First-principles data

We ran r²SCAN ΔSCF on r²SCAN+rVV10 geometries on an O atom (bonded to C and Si; one of 3 alike) of intact adsorbed Si(OEt)4 on bare Ge(100) in the p(2×2) buckled-dimer reconstruction (coverage 0.78 per nm²) (remark: not checked against measurements) and found that its core-level O 1s binding-energy shift (relative to O bonded to C and Si in gaseous Si(OEt)4) is 0.08 eV, its initial-state part of the O 1s shift (relative to O bonded to C and Si in gaseous Si(OEt)4) is 1.33 eV and its final-state (screening) part of the O 1s shift (relative to O bonded to C and Si in gaseous Si(OEt)4) is -1.25 eV.